We ran MGGAC on a two-dimensional crystal of Li<sub>2</sub>TeI<sub>6</sub> (R-3, #148) (thickness 1 layer) and found that its hole effective mass m<sub>h</sub>* harmonically averaged over directions is 1.579 mₑ.
When N<sub>2</sub>S<sub>3</sub>Cl<sub>2</sub> (chlorothiodithiazyl chloride) (P2<sub>1</sub>, #4) is calculated with LDA, the hole effective mass m<sub>h</sub>* harmonically averaged over directions is 2.135 mₑ.
We ran rVV10 on a two-dimensional crystal of ScSeCl (Pmmn, #59) (3 monolayers) and found that its hole effective mass m<sub>h</sub>* harmonically averaged over directions is 0.352 mₑ.
When CsRbIn<sub>2</sub>Br<sub>4</sub> (C2, #5) is calculated with r²SCAN, the hole effective mass m<sub>h</sub>* harmonically averaged over directions is 0.719 mₑ and the ΔE<sub>mix</sub> vs. C2/c CsInBr<sub>2</sub> and C2/c RbInBr<sub>2</sub> is 4.644 meV/atom.
We ran r2SCAN+D3(BJ)-ATM on SrCaTi<sub>2</sub>F<sub>12</sub> (R-3m, #166) (remark: doubtful) and found that its hole effective mass m<sub>h</sub>* harmonically averaged over directions is 3.096 mₑ.
We ran LDA on MnS<sub>6</sub>F<sub>2</sub> (C2/m, #12) (remark: not the ground state; doubtful) and found that its hole effective mass m<sub>h</sub>* harmonically averaged over directions is 3.278 mₑ.
We ran GGA-PBEsol on Al<sub>2</sub>SnTe (I-42d, #122) and found that its hole effective mass m<sub>h</sub>* harmonically averaged over directions is 0.178 mₑ, its modulus of rigidity (Hill average) is 23.16 GPa, its Young's modulus (Voigt–Reuss–Hill average) is 59.41 GPa, its elastic stiffness constant C<sub>11</sub> is 65.95 GPa, its elastic stiffness constant C<sub>12</sub> is 36.45 GPa and its elastic stiffness constant C<sub>13</sub> is 34.25 GPa.
When HfSn<sub>3</sub>S<sub>5</sub>Se<sub>3</sub> (Pm, #6) is calculated with rVV10 (remark: doubtful: the gap is so narrow that the bands may be inverted), the hole effective mass m<sub>h</sub>* harmonically averaged over directions is 0.438 mₑ.
We ran GGA-PBEsol on Zn<sub>2</sub>GeTe<sub>4</sub> (I-42m, #121) and found that its hole effective mass m<sub>h</sub>* harmonically averaged over directions is 0.214 mₑ, its modulus of rigidity (Hill average) is 18.37 GPa, its Young's modulus (Voigt–Reuss–Hill average) is 46.15 GPa, its elastic stiffness constant C<sub>11</sub> is 47.20 GPa and its elastic stiffness constant C<sub>12</sub> is 16.44 GPa.
When As<sub>2</sub>SSe<sub>2</sub> (R-3m, #166) is calculated with r2SCAN+D3(BJ), the hole effective mass m<sub>h</sub>* harmonically averaged over directions is 0.449 mₑ.
We ran r²SCAN on Li4La3SbO8 (I4mm) and found that its hole effective mass m<sub>h</sub>* harmonically averaged over directions is 0.195 mₑ.
When Pb<sub>2</sub>Sn<sub>2</sub>Se<sub>3</sub>Te (Amm2, #38) is calculated with r2SCAN+rVV10, the hole effective mass m<sub>h</sub>* harmonically averaged over directions is 0.111 mₑ.
We ran HISS on a two-dimensional crystal of MgVI<sub>4</sub> (P2/m, #10) (2 monolayers) (remark: doubtful) and found that its hole effective mass m<sub>h</sub>* harmonically averaged over directions is 0.986 mₑ.
We ran LDA on ZnSnO<sub>3</sub> (zinc tin trioxide) (Pnc2, #30) and found that its hole effective mass m<sub>h</sub>* harmonically averaged over directions is 1.591 mₑ.
We ran PBEsol+D3(BJ) on a two-dimensional crystal of ε-indium(II) selenide (3 monolayers) and found that its hole effective mass m<sub>h</sub>* harmonically averaged over directions is 2.188 mₑ.
We ran GGA-PBEsol on MgBe<sub>3</sub>Cd<sub>2</sub>Se<sub>6</sub> (P1, #1) and found that its hole effective mass m<sub>h</sub>* harmonically averaged over directions is 0.391 mₑ and its ΔE<sub>mix</sub> vs. Cc Be<sub>2</sub>CdSe<sub>3</sub> and Cc Mg<sub>2</sub>CdSe<sub>3</sub> is 19.93 meV/atom.